{"formula": "rubidium sodium magnesium fluoride Rb3NaMg4F12", "sg": "Im-3m", "case": "(111)-plane biaxial strain: +2.25%", "xc": "HSE06@PBE", "theoretical electronic band gap [eV]": 8.61}
{"formula": "Ga2PAs", "sg": "P-4m2", "case": "(100)-plane biaxial strain: +1%", "xc": "DFT (PBEsol)", "cell length c [Å]": 11.19, "mass per unit volume [g/cc]": 4.704, "avg. NN distance rNN [Å]": 2.403, "shortest As–neighbor distance in the first coordination shell [Å]": 2.438, "longest As–neighbour distance in the first coordination sphere [Å]": 2.449, "strain perpendicular to the (100) plane [%]": -0.517}
{"formula": "K2NiF4-type Ca2SiO4", "sg": "I4/mmm", "xc": "DFT-LDA", "remark": "doubtful: it includes the strain energy of another functional's geometry", "formation enthalpy [eV per atom]": -3.39, "lab value": "Ca2SiO4 (β (larnite), P21/c): formation enthalpy -2255 kJ/mol (298.15 K)"}
{"formula": "NaPF4", "sg": "R-3m", "xc": "DFT-LDA", "elastic stiffness coefficient c13 [GPa]": 55.41, "elastic stiffness coefficient c33 [GPa]": 96.08, "elastic stiffness coefficient c44 [GPa]": 36.96, "νH": 0.412, "polycrystalline longitudinal sound velocity [km s⁻¹]": 5.517, "S-wave velocity of the polycrystalline material [km s⁻¹]": 2.138}